DFT results

vdW-DF-cx predicts that CsYCdBr6 in P312 (remark: doubtful) has a hole effective mass m_h* harmonically averaged over directions of 4.772 m0.
DFT-LDA gives a substitutional oxygen impurity at the arsenic site (site 2 of 3) in In6PAs5 in R3 (1/20 substitution) (remark: doubtful) a M_tot per cell of 0.005 μB and a max. atomic spin moment m_s of 0.000 μB.
SOGGA predicts that YAuAgIn in Imm2 has a volume per atom of 20.1 Å3/atom.
r²SCAN gives Be2ZnCdSi4P8 in C2 a Zn–neighbour distance averaged over the 4 closest atoms of 2.288 Å and a Cd–neighbour distance averaged over the 4 closest atoms of 2.446 Å.
GGA-PBEsol predicts that Lu5ScSe4S4 in P1 has an electronic density of states near the Fermi level (within about 0.4 eV) of 0.245 states/eV per atom and a Sc3Se2S2–Lu3Se2S2 mixing energy (C2/m endmembers as reference) of 1.234 meV/atom.
WC gives the CoAl3(0001) surface in P6_3/mmc (15.0-Å-thick slab) an electronic density of states near the Fermi level (within about 0.2 eV) of 0.501 states/eV per atom.
r²SCAN gives a neutral aluminum antisite on the cobalt site in CoNi2CuAl4 in P4mm (32-atom supercell, referenced to the pure elements) (remark: doubtful) a defect formation enthalpy ΔH_f of 1.84 eV.
r2SCAN+D3(BJ)-ATM gives a neutral vacancy on the rhodium sublattice in YZnRhGe2 in I-4m2 (25-atom supercell, referenced to the pure elements) a defect formation enthalpy ΔH_f of 1.44 eV.
MS-B86bl gives Sn4Se4S in Cm a calculated band gap of 0.00 eV.
GGA-PBEsol gives Ni4AgAl5 in P4/mmm (remark: without LO-TO splitting) a top zone-centre optical mode of 370 cm⁻¹.
GGA-PBEsol gives the (10-10) surface of NbRuCo in P63/mmc (14.5 Å film) an electronic density of states near the Fermi level (within about 0.2 eV) of 0.674 states/eV per atom, a near-E_F spin polarization of -10.69 % and a max. atomic spin moment m_s of 0.769 μB.
GGA-PBEsol gives the Nb5VW4(101) surface in P4/mmm (6.3-Å-thick slab) a calculated band gap of 0.00 eV.
r²SCAN gives a substitutional nitrogen impurity at the oxygen site (site 3 of 4) in TiVO4 in P-1 (1/24 substitution) a M_tot per cell of 5 μB and a max. atomic spin moment m_s of 0.765 μB.
GGA-PBEsol gives a substitutional cobalt impurity at the mercury site in stannite-type Cu2HgSnTe4 (1/4 substitution) (remark: doubtful: the moment doesn't fit the electron count, so bands are partly filled on this k-mesh) a calculated electronic gap between occupied and empty levels of 0.000 eV.
GGA-PBEsol gives Sc3MoN4 in P2/c a bulk modulus B_0 of 250 GPa.
GGA-PBEsol gives a neutral N interstitial in CaPtAuAl2 in P4/nmm (30-atom cell) an electronic density of states near the Fermi level (within about 0.4 eV) of 0.445 states/eV per atom.
GGA-PBEsol predicts that a neutral vacancy on the platinum sublattice in PtCu6Zn in P4/mmm (32-atom supercell, referenced to the pure elements) has a defect formation enthalpy ΔH_f of 2.11 eV.
r²SCAN gives a thin (10-10)-oriented layer of Mg3Y3Pd2Au (around 13 Å in thickness, indices relative to the ordered structure's axes) a calculated band gap of 0.00 eV.
r²SCAN predicts that a substitutional rubidium impurity at the barium site in BaY2O4 (barium yttrium oxide) in Fd-3m (1/8 substitution) has a unit-cell parameter a of 9.968 Å, an average bond length at the dopant site (4 nearest neighbors) of 2.606 Å and an atomic volume change ΔΩ/Ω_0 of 0.344 %.
WC predicts that Ag2TlAsS4 in I222 (remark: doubtful: it includes the strain energy of another functional's geometry) has an E_form of -0.12 eV per atom.
r²SCAN gives a neutral K vacancy in K2PdF6 in P-3m1 (27-atom cell) a mean outward NN displacement Δr around the defect of 0.055 Å and a maximum host-atom displacement Δr_max of 0.134 Å.
SOGGA gives YSc2Ir3 in P4/mmm (remark: doubtful: it includes the strain energy of another functional's geometry) an E_form of -0.84 eV per atom.
PET-OMat-S (machine-learned potential) predicts that the Ti4CuGa5(110) surface in P4/m (17.5-Å-thick slab) has a surface energy per unit area of 1.82 J/m2.
HSE gives a thin (010)-oriented layer of CdNiF4 (t_film ≈ 10 Å, surface ∥ parent {110}_tet, Br replacing the outermost F) (remark: doubtful) a calculated band gap of 1.56 eV.